First-principles data

## bare TiN(100), S atom (in SH; bonded to H, and to 2 Ti of the surface) of the adsorbed product of the step H2S → SH* + H* (H2S dissociates at a bond to H), coverage 0.86 per nm²
PBEsol ΔSCF on r2SCAN+rVV10 geometries results
remark: its lab check passed, but had no case like this; the product may have lower forms
binding energy of the S 2p3/2 photoemission line (zero at the Fermi level, calibrated using one measured line): 161.80 eV

## zinc-blende ZnS(110), with one H2S for each top Zn, a third of them split into SH and H, surface S atom (bonded to 2 H and Zn; donating an H bond to Br, donating an H bond to S; level with the adsorbate-free surface's top heavy atom) beside reacted HBr (split into Br (on Zn) and H (on S)), coverage 0.82 per nm²
r2SCAN ΔSCF on r2SCAN+rVV10 geometries results
remark: its lab check passed, but had no case like this; the surface is metastable, as it has a lower form; other products may be lower
BE(S 2p3/2) relative to E$_{vac}$ of the surface prior to adsorption (single-line experimental calibration): 168.38 eV
sulfur 2p3/2 core-electron binding energy shift (ΔCEBE) from the same level in the substrate: 2.01 eV
initial-state S 2p3/2 chemical shift referenced to the substrate signal: 1.13 eV
screening component of the substrate-referenced sulfur 2p3/2 binding-energy shift: 0.88 eV

## clean Ge(100)-p(2×2) with buckled dimers, S atom (in SH; bonded to H, and to Ge of the surface) of the adsorbed product of the step H2S → SH* + H* (H2S dissociates at a bond to H), coverage 0.78 per nm²
PBEsol ΔSCF on r2SCAN+rVV10 geometries results
remark: its lab check passed, but had no case like this; the product may have lower forms
BE(S 2p3/2) relative to E$_{vac}$ of the surface prior to adsorption (single-line experimental calibration): 166.75 eV

## hydroxylated β-Ga$_2$O$_3$(010) (5.8 terminal OH/nm², 5.8 bridging OH/nm²), S atom (in CH3O3S; bonded to 3 O and C; accepting an H bond from O) of the adsorbed product of the step OH* + MeSO3H → O3SMe* + H2O, coverage 0.73 per nm²
r2SCAN ΔSCF on r2SCAN+rVV10 geometries results
remark: its lab check passed, but had no case like this; the product may have lower forms
BE(S 2p3/2) relative to E$_{vac}$ of the surface prior to adsorption (single-line experimental calibration): 173.44 eV